Computed values

Task: estimate the WC result for Ga$_{4}$AlP$_{2}$N$_{2}$Sb in No. 44.
Answer: N(E) within ~0.4 eV of E$_{F}$ 0.091 states/eV per atom

Q: What does SCAN give for Hf$_{5}$TiS$_{6}$ in No. 189?
A: The N(E) within ~0.4 eV of E$_{F}$ is 0.131 states/eV per atom.